[HSE06 hybrid DFT] BiRuSb [P2_1/c, no. 14]: calculated direct gap Eg^dir = 0.59 eV, calculated Eg (with SOC) = 0.44 eV, calculated spin-orbit-corrected direct band-gap energy = 0.69 eV
[r2SCAN meta-GGA] Al8Cu4Tb [I4/mmm, no. 139]: shortest Cu–Al bond length = 2.54 angstrom, shortest Al–Al distance = 2.65 angstrom, shortest Tb–Al bond length = 3.04 angstrom